Simulation summary

Task: estimate the HISS result for O vacancy with added H near the amorphous HfO<sub>2</sub>/amorphous SiO<sub>2</sub> interface (2.0 Å into the amorphous HfO2 from interface 1) (remark: one site in one model; includes a wider rearrangement of the stack; not checked against measurements).
Answer: energy released on binding a free H atom, with the defect in charge state -1 both before and after 2.78 eV, energy released on binding a free H atom, with the defect in charge state -2 both before and after 2.58 eV and E<sub>bind</sub> of H (isolated-atom reference, positive = stable against loss of the atom), E<sub>F</sub> at the amorphous HfO<sub>2</sub> CBM 3.31 eV

Task: estimate the r2SCAN+rVV10 result for a V_S–H complex near the a-HfO<sub>2</sub>/1L-WS<sub>2</sub> interface (1.5 Å into the monolayer WS2 from interface 1) (remark: one site in one model; not checked against measurements).
Answer: energy released on binding a free H atom, with the defect in charge state -2 both before and after 2.61 eV

Task: estimate the HSE06+D3(BJ) result for an O dangling bond (backed by one Si) with added H near the interface of amorphous SiO2 on monolayer MoS2 (0.7 Å into the amorphous SiO2 from interface 2) (remark: one site in one model; includes a wider rearrangement of the stack; the defect moves or rebonds away from this site; a lower structure may be missing; this method missed its lab check).
Answer: energy released on binding a free H atom, with the defect in charge state 0 both before and after 5.24 eV and atomic H binding energy (positive if bound), E<sub>F</sub> at the VBM of single-layer MoS<sub>2</sub> 4.03 eV

Task: estimate the r2SCAN meta-GGA result for O on N's site with added H near the interface of pseudomorphic Al0.25Ga0.75N on GaN(0001) (4.2 Å into the GaN from interface 1, the Ga face, (0001), of GaN against Al0.25Ga0.75N) (remark: one site in one model; not checked against measurements).
Answer: energy released on binding a free H atom, with the defect in charge state +1 both before and after -0.55 eV

Task: estimate the HISS result for C on Si's site with added H near the interface of nitrided SiO2 on 4H-SiC(11-20) (2.3 Å into the 4H-SiC from interface 1) (remark: one site in one model; not checked against measurements).
Answer: energy released on binding a free H atom, with the defect in charge state -1 both before and after 3.35 eV and H binding energy relative to the gas-phase atom (positive when bound, electron chemical potential at the 4H-SiC CBM) 3.23 eV

Task: estimate the r2SCAN meta-GGA result for N on Si's site with added H near the interface of nitrided SiO2 on Si(001) (2.6 Å into the Si from interface 1) (remark: one site in one model; includes a wider rearrangement of the stack; not checked against measurements).
Answer: energy released on binding a free H atom, with the defect in charge state -1 both before and after 3.30 eV, energy released on binding a free H atom, with the defect in charge state -2 both before and after 3.11 eV and binding energy referenced to a single H atom in vacuum (n-type limit with E<sub>F</sub> at the Si CBM, positive for exothermic binding) 3.30 eV

Task: estimate the HSE06 hybrid DFT result for W_Ga with added H near the a-HfO<sub>2</sub>/a-InGaZnO<sub>4</sub> interface (6.1 Å into the amorphous InGaZnO4 from interface 1) (remark: one site in one model; includes a wider rearrangement of the stack; an unsure charge correction; not checked against measurements).
Answer: energy released on binding a free H atom, with the defect in charge state +3 both before and after 2.15 eV, binding energy with respect to atomic H (positive = exothermic binding) at E<sub>F</sub> = E<sub>V</sub> of amorphous InGaZnO<sub>4</sub> 5.56 eV, binding energy of H relative to a free H atom (positive if bound), Fermi level at midgap of amorphous InGaZnO<sub>4</sub> 4.24 eV and E<sub>bind</sub> of H (isolated-atom reference, positive = stable against loss of the atom), E<sub>F</sub> at the amorphous InGaZnO<sub>4</sub> CBM 2.93 eV

Task: estimate the r2SCAN meta-GGA result for W on Zn's site with added H near the interface of amorphous HfO2 on amorphous InGaZn4O7 (0.3 Å into the amorphous HfO2 from interface 1) (remark: one site in one model; includes a wider rearrangement of the stack; the passivant doesn't stay bonded at the defect; not checked against measurements).
Answer: energy released on binding a free H atom, with the defect in charge state +4 both before and after 1.97 eV, binding energy with respect to atomic H (positive = exothermic binding) at E<sub>F</sub> = E<sub>V</sub> of amorphous InGaZn<sub>4</sub>O<sub>7</sub> 4.00 eV, binding energy of H relative to a free H atom (positive if bound), Fermi level at midgap of amorphous InGaZn<sub>4</sub>O<sub>7</sub> 3.34 eV and E<sub>bind</sub> of H (isolated-atom reference, positive = stable against loss of the atom), E<sub>F</sub> at the amorphous InGaZn<sub>4</sub>O<sub>7</sub> CBM 2.68 eV

Task: estimate the HSE06 hybrid DFT result for an N dangling bond (backed by two Si) with added H near the interface of Si<sub>3</sub>N<sub>4</sub> on the polar faces of Al<sub>0.25</sub>Ga<sub>0.75</sub>N (1.8 Å into the amorphous Si3N4 from interface 2, the N face, (000-1), of Al0.25Ga0.75N against Si3N4) (remark: one site in one model; a lower structure may be missing; not checked against measurements).
Answer: energy released on binding a free H atom, with the defect in charge state 0 both before and after 4.75 eV, H BE w.r.t. isolated atom (Fermi level at Al<sub>0.25</sub>Ga<sub>0.75</sub>N VB maximum, positive = bound) 4.75 eV, hydrogen binding energy referenced to the isolated atom (Fermi energy at the center of the Al<sub>0.25</sub>Ga<sub>0.75</sub>N bandgap, positive if favorable) 4.51 eV and H binding energy E<sub>b</sub> (free-atom reference, positive if bound, E<sub>F</sub> at the Al<sub>0.25</sub>Ga<sub>0.75</sub>N CBM) 2.65 eV

Q: What does r2SCAN meta-GGA give for Cu_Ga with added H near the a-SiO<sub>2</sub>/a-InGaZnO<sub>4</sub> interface (2.8 Å into the amorphous InGaZnO4 from interface 1) (remark: one site in one model; not checked against measurements)?
A: The energy released on binding a free H atom, with the defect in charge state +1 both before and after is 4.62 eV, the energy released on binding a free H atom, with the defect in charge state 0 both before and after is 4.32 eV and the binding energy with respect to atomic H (positive = exothermic binding) at E<sub>F</sub> = E<sub>V</sub> of amorphous InGaZnO<sub>4</sub> is 4.62 eV.

Task: estimate the r2SCAN meta-GGA result for the H-decorated V_O near the interface between amorphous SiO<sub>2</sub> and the (-201) face of β-Ga<sub>2</sub>O<sub>3</sub> (1.0 Å into the β-Ga2O3 from interface 1) (remark: one site in one model; a nearby site is lower; a lower state of another sort isn't counted; the passivant doesn't stay bonded at the defect; includes a wider rearrangement of the stack; its depth differs with its charge; not checked against measurements).
Answer: binding energy (positive if bound) relative to a free H atom (Fermi level at the VBM of β-Ga2O3) 5.65 eV

Q: What does HISS give for a Ge dangling bond (backed by three Ge) with added H near the interface of GeO2 on Ge(001) (1.5 Å into the Ge from interface 2) (remark: one site in one model; a lower structure may be missing; not checked against measurements)?
A: The energy released on binding a free H atom, with the defect in charge state 0 both before and after is 3.18 eV, the energy gained on binding a free hydrogen atom when the Fermi level lies at the valence band maximum of germanium is 3.18 eV, the H binding energy with respect to the isolated atom, Fermi energy at the centre of the Ge band gap (positive if binding is favourable) is 2.99 eV and the binding energy referenced to a single H atom in vacuum (n-type limit with E<sub>F</sub> at the Ge CBM, positive for exothermic binding) is 2.53 eV.

Q: What does r2SCAN meta-GGA give for O vacancy with added H near the amorphous HfO<sub>2</sub>/amorphous Al<sub>2</sub>O<sub>3</sub> interface (0.1 Å into the amorphous Al2O3 from interface 1) (remark: one site in one model; a lower structure may be missing; the passivant doesn't stay bonded at the defect; its depth differs with its charge; not checked against measurements)?
A: The binding energy with respect to atomic H (positive = exothermic binding) at E<sub>F</sub> = E<sub>V</sub> of amorphous HfO<sub>2</sub> is 4.83 eV and the binding energy of H relative to a free H atom (positive if bound), Fermi level at midgap of amorphous HfO<sub>2</sub> is 2.61 eV.

Task: estimate the r2SCAN meta-GGA result for Ge on Ga's site with added H near the interface of Al2O3 on GaN(0001) (3.5 Å into the GaN from interface 1, the Ga face, (0001), of GaN against Al2O3) (remark: one site in one model; the passivant doesn't stay bonded at the defect; its depth differs with its charge; not checked against measurements).
Answer: H BE w.r.t. isolated atom (Fermi level at GaN VB maximum, positive = bound) 3.44 eV and hydrogen binding energy referenced to the isolated atom (Fermi energy at the center of the GaN bandgap, positive if favorable) 2.26 eV

Q: What does r2SCAN meta-GGA give for B on Si's site with added H near the interface of pseudomorphic Si0.75Ge0.25 on Si(001) (7.6 Å into the Si0.75Ge0.25 from interface 1) (remark: one site in one model; not checked against measurements)?
A: The H BE w.r.t. isolated atom (Fermi level at Si<sub>0.75</sub>Ge<sub>0.25</sub> VB maximum, positive = bound) is 1.89 eV, the hydrogen binding energy referenced to the isolated atom (Fermi energy at the center of the Si<sub>0.75</sub>Ge<sub>0.25</sub> bandgap, positive if favorable) is 1.61 eV and the H binding energy E<sub>b</sub> (free-atom reference, positive if bound, E<sub>F</sub> at the Si<sub>0.75</sub>Ge<sub>0.25</sub> CBM) is 1.33 eV.

Task: estimate the HSE06 hybrid DFT result for N on Ge's site with added H near the interface of pseudomorphic Si0.5Ge0.5 on Si(001) (3.1 Å into the Si0.5Ge0.5 from interface 1) (remark: one site in one model; not checked against measurements).
Answer: energy released on binding a free H atom, with the defect in charge state -1 both before and after 2.42 eV and H binding energy E<sub>b</sub> (free-atom reference, positive if bound, E<sub>F</sub> at the Si<sub>0.5</sub>Ge<sub>0.5</sub> CBM) 2.42 eV

Q: What does r2SCAN meta-GGA give for C_O with added H near the a-Al<sub>2</sub>O<sub>3</sub>/a-InGaZnO<sub>4</sub> interface (6.9 Å into the amorphous InGaZnO4 from interface 1) (remark: one site in one model; includes a wider rearrangement of the stack; an unsure charge correction; its depth differs with its charge; not checked against measurements)?
A: The energy released on binding a free H atom, with the defect in charge state +4 both before and after is 1.07 eV.

Task: estimate the r2SCAN meta-GGA result for the C-for-O substitution with H introduced near the bixbyite In<sub>2</sub>O<sub>3</sub>(001)/amorphous Al<sub>2</sub>O<sub>3</sub> heterointerface (0.4 Å into the amorphous Al2O3 from interface 1) (remark: one site in one model; includes a wider rearrangement of the stack; not checked against measurements).
Answer: energy released on binding a free H atom, with the defect in charge state +3 both before and after 3.07 eV, energy released on binding a free H atom, with the defect in charge state +2 both before and after 3.03 eV, energy released on binding a free H atom, with the defect in charge state +1 both before and after 2.88 eV and energy released on binding a free H atom, with the defect in charge state 0 both before and after 4.30 eV

Q: What does r2SCAN meta-GGA give for N_O with added H near the a-HfO<sub>2</sub>/a-In<sub>3</sub>GaZn<sub>2</sub>O<sub>8</sub> interface (2.6 Å into the amorphous In3GaZn2O8 from interface 1) (remark: one site in one model; includes a wider rearrangement of the stack; not checked against measurements)?
A: The energy released on binding a free H atom, with the defect in charge state +2 both before and after is 4.21 eV.

Task: estimate the HISS result for an O dangling bond (backed by one Al) with added H near the interface of amorphous Al2O3 on monolayer WSe2 (1.0 Å into the amorphous Al2O3 from interface 2) (remark: one site in one model; a lower structure may be missing; not checked against measurements).
Answer: energy released on binding a free H atom, with the defect in charge state 0 both before and after 5.25 eV

Q: What does HSE06 hybrid DFT give for As on Ga's site with added H near the interface of Al2O3 on cation-terminated In0.5Ga0.5As(001) (0.6 Å into the In0.5Ga0.5As from interface 1, the upper cation-terminated (001) face of In0.5Ga0.5As against Al2O3) (remark: one site in one model; not checked against measurements)?
A: The energy released on binding a free H atom, with the defect in charge state -1 both before and after is 2.57 eV.

Task: estimate the r2SCAN meta-GGA result for Fe_In with added H near the a-HfO<sub>2</sub>/a-In<sub>2</sub>O<sub>3</sub> interface (3.0 Å into the amorphous In2O3 from interface 1) (remark: one site in one model; not checked against measurements).
Answer: energy released on binding a free H atom, with the defect in charge state +1 both before and after 4.18 eV and E<sub>bind</sub> of H (isolated-atom reference, positive = stable against loss of the atom), E<sub>F</sub> at the amorphous In<sub>2</sub>O<sub>3</sub> CBM 4.18 eV

Q: What does HSE06 hybrid DFT give for As at the Si site with added H near the interface of a HfO<sub>2</sub>/SiO<sub>2</sub> bilayer on Si<sub>0.75</sub>Ge<sub>0.25</sub>(001) strained to match Si (3.1 Å into the Si0.75Ge0.25 from interface 1, the upper (001) face of Si0.75Ge0.25 against SiO2) (remark: one site in one model; the passivant doesn't stay bonded at the defect; not checked against measurements)?
A: The H BE w.r.t. isolated atom (Fermi level at Si<sub>0.75</sub>Ge<sub>0.25</sub> VB maximum, positive = bound) is 1.02 eV, the hydrogen binding energy referenced to the isolated atom (Fermi energy at the center of the Si<sub>0.75</sub>Ge<sub>0.25</sub> bandgap, positive if favorable) is 1.47 eV and the H binding energy E<sub>b</sub> (free-atom reference, positive if bound, E<sub>F</sub> at the Si<sub>0.75</sub>Ge<sub>0.25</sub> CBM) is 1.93 eV.

Q: What does r2SCAN meta-GGA give for a missing As atom with added H near the Al<sub>2</sub>O<sub>3</sub>-on-As-terminated-GaAs(001) interface (0.7 Å into the GaAs from interface 1, the upper As-terminated (001) face of GaAs against Al2O3) (remark: one site in one model; the defect moves or rebonds away from this site; includes a wider rearrangement of the stack; its depth differs with its charge; not checked against measurements)?
A: The energy released on binding a free H atom, with the defect in charge state +1 both before and after is 2.21 eV, the energy released on binding a free H atom, with the defect in charge state 0 both before and after is 3.28 eV and the H BE w.r.t. isolated atom (Fermi level at GaAs VB maximum, positive = bound) is 3.28 eV.